tetragonal Hf0.5Zr0.5O2 in P42/nmc with Ga at 6.25% and Sc at 6.25% of the cation sites and O vacancies at 3.12% of the O sites for charge neutrality, stress-free, one quasi-random Hf14Zr14Ga2Sc2O62 cell
functional: r2SCAN+rVV10
effective coordination number of Sc: 6.7
mean bond length of Sc: 2.162 Å
effective coordination number of O: 3.4
mean bond length of O: 2.133 Å

Sc,Nb co-doped antipolar orthorhombic Pbca Hf0.5Zr0.5O2 with 12.5% Sc and 12.5% Nb on the cation sites, stress-free, one quasi-random Hf12Zr12Sc4Nb4O64 cell
functional: r2SCAN+rVV10
effective coordination number of Sc: 6.7
mean bond length of Sc: 2.159 Å
effective coordination number of Hf: 6.8
mean bond length of Hf: 2.132 Å
effective coordination number of Zr: 6.8
mean bond length of Zr: 2.142 Å